Computed values

Compound & Space group & System & Theory & Total energy per atom referenced to zero strain [meV/atom] & Average in-plane normal stress (+ tensile, − compressive) [GPa] \\
\hline
Zr2AgC & P63/mmc & +1% biaxial strain in the (0001) plane & PET-OMat-S (machine-learned potential) & 2.252 & 2.051 \\